Computed values

Cd2SnSi2O8 [No. 12] by B3LYP → theoretical widest gap in the density of states around EF 3.085 eV, theoretical HOMO-LUMO gap 3.085 eV
RbTlBr3 [No. 148] by CAM-B3LYP (remark: doubtful) → theoretical widest gap in the density of states around EF 4.471 eV
MgTl2SiSe4 [I-42m], As substituting for Se, 1 in 16 by HSE06 → theoretical widest gap in the density of states around EF 0.870 eV, theoretical HOMO-LUMO gap 0.000 eV
ZnMn3O7 [No. 148], neutral Mn interstitial (Mn_i), simulation box of 44 atoms by DD-PBE0 (remark: not the ground state) → theoretical widest gap in the density of states around EF 1.449 eV, theoretical HOMO-LUMO gap 0.016 eV, cell spin magnetic moment 39 μ_B, largest single-site spin moment (m_max) 4.232 μ_B